Fe5B2Sn [No. 140] / DFT (r2SCAN) / density of states within about 0.4 eV of the Fermi energy 0.582 states/eV per atom / DOS spin polarization near EF -44.08 % / highest spin moment of any atom 2.644 μ_B
Ti4HCl [P2/m] / PET-OMat-S (machine-learned potential) (remark: without LO-TO splitting) / highest Γ-point phonon frequency 858 1/cm